DFT results

Compound & Space group & Method & Result \\
\hline
Hf4GeSb7 & Pm & DFT (r2SCAN) & principal component of the electric field gradient at the germanium site -17.4 ×10²¹ V/m²; EFG asymmetry (Ge) 0.06; Ge NQCC (absolute value) 82.4 MHz; frequency of the uppermost Ge NQR line 13.7 MHz \\
trigonal CsSnVBr$_6$ & P312, #149 & r²SCAN+U+rVV10 & principal component of the electric field gradient at the vanadium site 0.143 ×10²¹ V/m²; EFG asymmetry (V) 0.00; V NQCC (absolute value) 0.179 MHz; frequency of the uppermost V NQR line 0.038 MHz; principal component of the electric field gradient at the bromine site -21.1 ×10²¹ V/m²; EFG asymmetry (Br) 0.75 \\
orthorhombic C$_7$H$_4$EuO$_5$P & Pna2$_1$, #33 & r²SCAN+rVV10 & principal component of the electric field gradient at the phosphorus site 2.08 ×10²¹ V/m²; EFG asymmetry (P) 0.73 \\
rhombohedral Sc$_3$Hf$_4$NbN$_8$ & R$\bar{3}$m, #166 & DFT (r2SCAN) & principal component of the electric field gradient at the scandium site -0.33 ×10²¹ V/m²; EFG asymmetry (Sc) 0.26; Sc NQCC (absolute value) 1.74 MHz; frequency of the uppermost Sc NQR line 0.371 MHz; principal component of the electric field gradient at the niobium site 0.68 ×10²¹ V/m²; EFG asymmetry (Nb) 0.00 \\
BaCaGaGeN & P21/m & DFT (r2SCAN) & principal component of the electric field gradient at the germanium site -4.12 ×10²¹ V/m²; EFG asymmetry (Ge) 0.23; Ge NQCC (absolute value) 19.5 MHz; frequency of the uppermost Ge NQR line 3.24 MHz; principal component of the electric field gradient at the nitrogen site 2.18 ×10²¹ V/m²; EFG asymmetry (N) 0.73 \\
cubic TiNbCr$_4$ & F$\bar{4}$3m, #216 & DFT (r2SCAN) & principal component of the electric field gradient at the titanium site 0.00 ×10²¹ V/m²; principal component of the electric field gradient at the niobium site 0.00 ×10²¹ V/m²; principal component of the electric field gradient at the chromium site -1.25 ×10²¹ V/m²; EFG asymmetry (Cr) 0.00; Cr NQCC (absolute value) 4.52 MHz; frequency of the uppermost Cr NQR line 2.26 MHz \\
orthorhombic CaMg$_2$Ga & Cmcm, #63 & DFT (r2SCAN) & principal component of the electric field gradient at the calcium site 2.17 ×10²¹ V/m²; EFG asymmetry (Ca) 0.82; Ca NQCC (absolute value) 2.15 MHz; frequency of the uppermost Ca NQR line 0.427 MHz; principal component of the electric field gradient at the magnesium site 0.41 ×10²¹ V/m²; EFG asymmetry (Mg) 0.80 \\
tetragonal TiFeCo$_2$ & P4/mmm, #123 & DFT (r2SCAN) & principal component of the electric field gradient at the cobalt site -1.89 ×10²¹ V/m²; EFG asymmetry (Co) 0.06; Co NQCC (absolute value) 19.2 MHz; frequency of the uppermost Co NQR line 4.11 MHz \\